{"compound": "franklinite (zinc iron oxide)", "system": "transition: Néel", "method": "HSE06 fit to orders", "Curie-Weiss temperature by the fit to orders in HSE06 [K]": 56, "experiment": "Curie-Weiss temperature = 120 K (spinel)"}